Calculated properties

We ran GGA-PBE on neutral P on the Pd site (PPd) in NaPdPSe4 (Fmmm, #69) (relative to the pure elements, supercell of 28 atoms) (remark: doubtful: it includes the strain energy of another functional's geometry) and found that its defect formation energy is 1.57 eV.